{"compound": "PtSnI6", "space_group": "R-3", "method": "r2SCAN+rVV10", "density ρ [g/cc]": 6.17, "decomposition energy (negative if stable) [meV per atom]": 86, "atomisation energy per atom [eV per atom]": 2.53}
{"compound": "KNbW6S14", "space_group": "P-6", "method": "r2SCAN+rVV10", "bulk modulus B [GPa]": 37}
{"compound": "Ti6ZnAl", "space_group": "P-6m2", "system": "(0001) surface", "method": "r2SCAN meta-GGA", "surface energy σ [J/m^2]": 1.95}
{"compound": "In", "space_group": "Pmmm", "experimental value": "In (I4/mmm): cohesive energy 2.52 eV per atom (0 K); In (face-centred tetragonal, I4/mmm): density 7.31 g/cm³ (293 K)", "method": "r2SCAN+rVV10", "density ρ [g/cc]": 7.25, "decomposition energy (negative if stable) [meV per atom]": 16, "atomisation energy per atom [eV per atom]": 2.63, "total density of states (TDOS) at EF [per eV per atom]": 0.42}
{"compound": "NiInSn2", "space_group": "Cmce", "method": "r2SCAN meta-GGA", "density ρ [g/cc]": 8.14, "decomposition energy (negative if stable) [meV per atom]": 84, "atomisation energy per atom [eV per atom]": 3.43, "total density of states (TDOS) at EF [per eV per atom]": 0.38}
{"compound": "WCoB", "space_group": "Pnma", "method": "r2SCAN meta-GGA", "formation energy from the elements [eV per atom]": -0.37}
{"compound": "ordered Ge0.125Si0.875C (11-20)", "space_group": "P63mc", "system": "against: water", "method": "r2SCAN+rVV10", "semilocal ionization energy [eV]": 6.04, "EA (semi-local DFT) [eV]": 3.52}
{"compound": "MgZn5O6", "space_group": "C2", "method": "the Wannier-Mott model (on r2SCAN's masses and permittivity)", "remark": "by the Wannier-Mott model", "computed exciton binding energy Eb accounted for in the optical band gap [eV]": 0.14}
{"compound": "ordered Mg0.25Cd0.75Se", "space_group": "P-43m", "method": "r2SCAN+rVV10", "bulk modulus B [GPa]": 53}
{"compound": "LiCu7Mo3O16(ClO4)", "space_group": "Pm", "method": "HSE06 hybrid DFT", "cell volume per atom [Å3/atom]": 13.5}
{"compound": "Cs2AgNbTe4", "space_group": "Fddd", "method": "HSE06 hybrid DFT", "computed bandgap [eV]": 1.90}
{"compound": "Na6Zn3Si3Se8S4", "space_group": "I-42m", "method": "HSE06 hybrid DFT", "computed smallest valence-to-conduction band separation at the same k-point [eV]": 3.28}
{"compound": "Ba6Sr4V6O25", "space_group": "P1", "method": "r2SCAN meta-GGA", "formation energy from the elements [eV per atom]": -3.10}
{"compound": "MgZr8Al2Pb3SnN4", "space_group": "Pmn21", "system": "He interstitial", "method": "r2SCAN meta-GGA", "binding energy of a single interstitial He atom [eV]": -0.39, "volume change on inserting one He atom [Å³]": 19.2, "net cell magnetic moment change ΔM for one added He atom [Bohr magnetons]": 0.00}
{"compound": "Bi2Mg8Te5", "space_group": "I-4m2", "system": "neutral Te vacancy", "method": "r2SCAN+rVV10", "ΔM_tot per vacancy [Bohr magnetons]": 0.00}
{"compound": "AgCu3I4 (230)", "space_group": "Pmn21", "method": "r2SCAN meta-GGA", "surface energy σ [J/m^2]": 0.11}
{"compound": "NaGeON", "space_group": "Pna21", "method": "HSE06 hybrid DFT", "computed smallest valence-to-conduction band separation at the same k-point [eV]": 3.68, "density ρ [g/cc]": 4.02}
{"compound": "Nd2O2S", "space_group": "P-3m1", "method": "G0W0 from r2SCAN", "remark": "4f levels left out", "min. Eg^dir (G0W0, r2SCAN start) [eV]": 5.01, "r2SCAN-based G0W0 direct–fundamental gap difference [eV]": 0.37}
{"compound": "CsRuIr2As3 (101)", "space_group": "P21/m", "method": "r2SCAN meta-GGA", "surface energy σ [J/m^2]": 0.22}
{"compound": "Cu2CdSiS4", "space_group": "Pmn21", "system": "(120) surface", "method": "r2SCAN+rVV10", "surface energy σ [J/m^2]": 0.46}
{"compound": "Lu3HfV4O12", "space_group": "Pm", "method": "r2SCAN meta-GGA", "density ρ [g/cc]": 8.43, "atomisation energy per atom [eV per atom]": 6.83, "total density of states (TDOS) at EF [per eV per atom]": 0.17}
{"compound": "KNiO", "space_group": "Fmmm", "method": "r2SCAN meta-GGA", "remark": "the magnetic order is undecided", "maximum local moment m_max [Bohr magnetons]": 0.88, "μ_0M_s [T]": 0.20}
{"compound": "Ta5Zn", "space_group": "P4/mmm", "method": "r2SCAN meta-GGA", "density ρ [g/cc]": 15.52, "decomposition energy (negative if stable) [meV per atom]": 54, "atomisation energy per atom [eV per atom]": 6.88, "total density of states (TDOS) at EF [per eV per atom]": 0.88}
{"compound": "Co3Pt", "space_group": "P2/m", "method": "r2SCAN meta-GGA", "total magnetic moment per atom [μ_B/atom]": 1.50}
{"compound": "Cu2Ti3Ta2O13", "space_group": "C2/c", "system": "(511) surface", "method": "r2SCAN+U", "surface energy σ [J/m^2]": 1.18}
{"compound": "La6AgSb5", "space_group": "C2/m", "method": "r2SCAN meta-GGA", "total magnetic moment per atom [μ_B/atom]": 0.00}
{"compound": "TlPO3", "space_group": "P21/c", "method": "HSE06 hybrid DFT", "total magnetic moment per atom [μ_B/atom]": 0.00}
{"compound": "MoNiP2", "space_group": "P63/mmc", "method": "r2SCAN meta-GGA", "cell volume per atom [Å3/atom]": 13.4}
{"compound": "TlGa3As4", "space_group": "I-42m", "method": "r2SCAN+rVV10", "bulk modulus B [GPa]": 67}
{"compound": "Cu", "space_group": "Fm-3m", "experimental value": "bulk modulus 137.8 GPa", "method": "r2SCAN meta-GGA", "bulk modulus B [GPa]": 164}
{"compound": "zinc-blende BeS", "space_group": "F-43m", "experimental value": "density 2.36 g/cm³ (ZnS type)", "method": "HSE06 hybrid DFT", "computed smallest valence-to-conduction band separation at the same k-point [eV]": 6.81, "density ρ [g/cc]": 2.38}
{"compound": "WOs", "space_group": "Pmma", "method": "r2SCAN meta-GGA", "total magnetic moment per atom [μ_B/atom]": 0.00}